Calculated properties

r2SCAN with HSE06 band edges run on NiCa4O6 in R-3c, #167, Ca self-interstitial (remark: further charges may be stable) finished: no. of unpaired electrons for defect charge +2 = 0.00, no. of unpaired electrons for defect charge +1 = 1
r2SCAN+rVV10 with HSE06 band edges run on ScTbRb2Te4 in P2/m, #10, missing Rb atom, site 1a at 0 0 0 (remark: further charges may be stable) finished: no. of unpaired electrons for defect charge 0 = 1, no. of unpaired electrons for defect charge -1 = 0.00